Simulation summary

Compound & Case & Theory & Remark & Result \\
\hline
interstitial fluorine in amorphous indium gallium zinc oxide (In:Ga:Zn = 10:1:1) & site where it relaxes to a fluoride ion in the -1 charge state, d(F–In) = 2.16, 2.33, 2.52 Å, EF = EC, μ_F = ½E(F2) & HSE06 & a learned potential made the glass; not checked against measurements; one site in one model & E^f (q = -1) -2.85 eV \\
Cl on O's site in amorphous InGaZnO4 & at an O site originally bonded to Ga at 1.86 Å, Zn at 1.97 Å, In at 2.21 Å, Fermi level at the conduction band minimum, against ½Cl2 and ½O2 & r²SCAN & a learned potential made the glass; not checked against measurements; one site in one model & E^f (q = +1) 1.95 eV \\
CH3CHCHCH2 adsorbate on Ir(111) & - & RPBE//rev-vdW-DF2 & the same calculation in rev-vdW-DF2 missed its lab check & formation energy relative to CH4(g) and H2(g) 3.67 eV \\
an interstitial O2 molecule in amorphous In-Ga-Zn oxide (In:Ga:Zn = 3:1:2) & at a site beside a void where it rests at charge 0 as a triplet O2 molecule, with O bonded to no metal, and O bonded to no metal, Fermi level at the conduction band minimum, against O2 gas & HSE06 & a learned potential made the glass; not checked against measurements, and a related check on crystals missed; without dispersion; one site in one model; includes a lasting rearrangement of the glass & E^f (q = -2) -0.29 eV \\
SiF3/C54-TiSi2(131) (Si/Ti-terminated, axis convention a < b < c) & - & r2SCAN+rVV10//rev-vdW-DF2 & the same calculation in rev-vdW-DF2 missed its lab check & formation energy E_f with respect to gaseous HF, SiH4 and H2 -5.55 eV \\
CCHC on CO/Ru(0001) at a precoverage of 3.9 CO/nm² & periodic surface cell of 1.02 square nanometres & rev-vdW-DF2 & this method missed its lab check on clean surfaces & formation energy relative to CH4(g) and H2(g) 3.29 eV; change in adsorbate binding energy from the clean surface (positive = weakened, negative = strengthened) 0.03 eV \\
CHCHCHC on the mixed aluminum/rhodium-terminated RhAl (110) surface & - & RPBE//rev-vdW-DF2 & the same calculation in rev-vdW-DF2 missed its lab check & formation energy relative to CH4(g) and H2(g) 6.55 eV \\
Ta(CH3)(NH2)Cl2 adsorbed on N-terminated ε-TaN(10-11) & - & optB88-vdW//rev-vdW-DF2 & the same calculation in rev-vdW-DF2 missed its lab check; some starts fell apart, so it may be short-lived & formation energy relative to Ta(s), CH4(g), HCl(g), NH3(g) and H2(g) -5.38 eV \\
SiH3 adsorbed on Mo(110) precovered with 8.0 O per nm² & 1.12 nm² cell & optB88-vdW//rev-vdW-DF2 & the same calculation in rev-vdW-DF2 missed its lab check on clean surfaces; the layer rearranges into a higher form than its reference, and a lower one may exist; an adsorbed state may be short-lived & formation energy relative to SiH4(g) and H2(g) -1.05 eV; change in adsorbate binding energy from the clean surface (positive = weakened, negative = strengthened) 0.91 eV \\
NiCp adsorbed on Ni/Si-terminated NiSi(111) & - & RPBE//rev-vdW-DF2 & the same calculation in rev-vdW-DF2 missed its lab check & formation energy E_f with respect to solid nickel and gaseous CH4 and H2 5.37 eV \\
RuI2/RuSi(110) (CsCl-type, Ru/Si-terminated) & - & optB88-vdW//rev-vdW-DF2 & the same calculation in rev-vdW-DF2 missed its lab check & formation energy E_f with respect to solid ruthenium and gaseous HI and H2 -2.28 eV \\
Cl occupying the oxygen site in amorphous 1:1:2 In-Ga-Zn oxide & O site with d(O–Ga) = 1.90 Å, d(O–Zn) = 2.08, 2.25 Å and d(O–In) = 2.09 Å in the defect-free cell, εF at CBM, μ = ½E(Cl2) and ½E(O2) & HISS & a learned potential made the glass; not checked against measurements; one site in one model & E^f (q = +1) 2.22 eV \\